| Crystal | Case | Method | Remark | Result |
|---|---|---|---|---|
| single interstitial Ru atom in a-TiSi2O6 | for q = +1, averaged over cells with only the lowest-energy site of each counted | DFT-r2SCAN | a learned potential made the glass; charge or spin leaves the guest in some cells | Bader partial charge of ruthenium 1.17 e; total spin moment of the cell 2 Bohr magnetons |
| amorphous Ga2O3 | O atom (bonded to 2 Ga; 2.00 Å from the defect) at interstitial H (charge -1; as a hydroxyl; nearest metals Ga at 2.4 Å, Ga at 2.6 Å, Ga at 3.0 Å, Ga at 3.4 Å and Ga at 3.4 Å) | DFT-r2SCAN | not checked against measurements; a learned potential made the glass; metals trap two of the electrons; includes a lasting rearrangement of the glass; without the cell's charged background, about 0.2 eV higher per unit of positive charge; with the core hole its sign may differ | initial-state O 1s core-level binding energy shift relative to the O average in the defect-free film -0.65 eV; change in the atom's initial-state O 1s binding energy on introducing the defect 0.10 eV |
| monoclinic HfO2 | substitutional Se on the O site (Se(O)), charge +3, spin 1/2, on the O site with 3 Hf at a mean 2.08 Å, about C1 symmetry, nucleus: O with 4 Hf at 2.11 to 2.27 Å, 2.89 Å from the atom with the most spin | PBEsol on HSE06 geometries | this charge is never the stable one | ¹⁷O isotropic hyperfine coupling constant -7.16 MHz; anisotropic ¹⁷O hyperfine coupling constant b (A∥ = a + 2b) -3.38 MHz; ¹⁷O quadrupole coupling constant -0.87 MHz; ∫(ρ↑ − ρ↓) dV over the atom's Voronoi cell 0.024 electrons |
| Sb2Te3 | Sb recoil, tetradymite structure, primary knock-on atom coordinated by 6 Te, 140-atom simulation cell at 0 K with the r2SCAN+rVV10 lattice, Miller-Bravais recoil direction [-0.38 -0.62 1 0.15], 31° from the nearest bond direction, straight-line path passing 1.5 Å from the Te atom 2.6 Å ahead, single 7.57 eV recoil event | r2SCAN molecular dynamics | - | displacement of the primary knock-on atom from its lattice site at 866.24 fs 2.64 Å; displacement of the primary knock-on atom from its lattice site at 1293.74 fs 2.62 Å |
| H/Ge(111) at a coverage of one H on every top-layer Ge atom | etch step (*Ge)SiI3 + HCl(g) → *GeH + SiI3Cl(g) (HCl breaking the last Si-Ge back bond), supercell cross-section 1.25 nm² | HSE06-D3(BJ)//r2SCAN+rVV10 | not checked against measurements | pre-reaction adsorption energy (negative = favorable) -0.27 eV; reaction energy from separated reactants to separated products 0.28 eV; reaction energy from separated reactants to adsorbed products -0.32 eV; desorption energy E_des of the volatile product 0.61 eV |
| amorphous Ga-Zn-O with Ga:Zn = 1:2 | O atom (bonded to 1 Ga and 3 Zn; 2.99 Å from the defect) at an O vacancy holding two H (charge 0; as two H on metals; the missing O was bonded to 1 Ga and 3 Zn; nearest metals Ga at 1.7 Å, Zn at 2.2 Å, Zn at 2.4 Å, Zn at 2.5 Å and Zn at 3.3 Å) | DFT-r2SCAN | not checked against measurements; a learned potential made the glass; includes a lasting rearrangement of the glass; with the core hole its sign may differ | initial-state O 1s core-level binding energy shift relative to the O average in the defect-free film 0.31 eV; change in the atom's initial-state O 1s binding energy on introducing the defect 0.06 eV |
| reaction SiCl* + H* → HCl* + Si* on Ni-terminated δ-Ni2Si(100) (axes b < a < c) precovered with 15.3 Si per nm² | cell cross-section 1.05 nm^2 | harmonic transition-state theory on optB88-vdW//rev-vdW-DF2 | the same calculation in rev-vdW-DF2 missed its lab check on clean surfaces' barriers; the barrier may be too high, as the path starts above the reactants' lowest state | log10 of the reverse rate constant in s⁻¹ at 300 °C, per site at unit coverages 8.8 |
| one Pd atom filling a single Nb vacancy 4.1 Å beneath the Si-terminated (10-12) facet of NbSi2 | - | rev-vdW-DF2 | - | height h of Pd above the top atoms of the bare surface -4.19 Å; shift of Pd from its lattice site 0.08 Å; nearest-neighbor Pd–Si distance 2.63 Å; net charge on palladium (Bader partitioning) -0.56 e; maximum displacement of the host atoms 0.18 Å |
| interstitial molecular N2 in amorphous In-Ga-Zn-O with In:Ga:Zn of 2:1:2 | next to a void, where at charge 0 it settles as molecular N2, both N atoms lacking metal bonds, Fermi level at the bottom of the conduction band, N2 gas as the reference state | HISS | a learned potential made the glass; not checked against measurements; without dispersion; one site in one model; includes a lasting rearrangement of the glass | formation energy at charge 0 1.18 eV |
| bare monoclinic ZrO2(-111) | Si atom (bonded to 3 H and Si, and to O of the surface) of intact adsorbed Si2H6, coverage 0.75 per nm² | r2SCAN ΔSCF on r2SCAN+rVV10 geometries | not checked against measurements; at best metastable, as a reacted form is lower | Si 2p3/2 core-level shift (CLS) from the line of Si with bonds to 3 H and to Si in gas-phase Si2H6 -1.00 eV; initial-state contribution to the Si 2p3/2 core-level shift relative to Si bonded to 3 H and Si in gas-phase Si2H6 0.64 eV; ΔBE_final-state(Si 2p3/2) vs. Si bonded to 3 H and Si in Si2H6(g) -1.64 eV |
| a-In–Ga–Zn–O with cation ratio In:Ga:Zn = 1:1:2 | O atom (of a hydroxyl; neighbours Zn at 1.96 Å (which has 4 O), Zn at 2.00 Å (5 O), In at 2.29 Å (6 O); H at 1.020 Å; 1.02 Å from the defect) at interstitial H (charge +1; as a hydroxyl; nearest metals Zn at 2.4 Å, Zn at 2.4 Å, Zn at 2.5 Å, In at 2.7 Å and Zn at 2.8 Å), broadening of 1 eV, energy axis shifted so the ZnO peak matches experiment | r2SCAN with a full core hole | not checked against measurements; a learned potential made the glass; includes a lasting rearrangement of the glass | O K-edge absorption cross section at the 1st of 2 peaks 0.67 Mb; O K-edge XAS intensity at the top of peak 2 of 2 (as a cross section) 1.47 Mb |
| B/CoSi2(110) (Co–Si-terminated surface) | B areal density 1.2 nm⁻², minimum-energy site | rev-vdW-DF2 | - | height h of B above the top atoms of the bare surface 0.93 Å; nearest-neighbor B–Si distance 1.91 Å; nearest-neighbor B–Co distance 1.99 Å; net charge on boron (Bader partitioning) -1.13 e |